Computed values

PBEsol on HSE06 geometries run on wurtzite GaN (P63mc), B on Ga's site next to Ca on Ga's site, charge 0, spin 1/2, about Cs symmetry, nucleus: N with 4 Ga at 1.94 to 1.95 Å, 2.99 Å from the atom with the most spin, mean of 2 alike (remark: the sign means little, as η is near 1) finished: CQ(¹⁴N) = -0.12 MHz
r²SCAN on HSE06 geometries run on AlN (aluminum nitride), Zr-on-Al substitution, charge 0, spin 1/2, about Cs symmetry, nucleus: N with 3 Al at 1.85 to 1.87 Å and 1 Zr at 2.13 Å, 2.13 Å from the atom with the most spin (remark: the sign means little, as η is near 1) finished: CQ(¹⁴N) = 0.55 MHz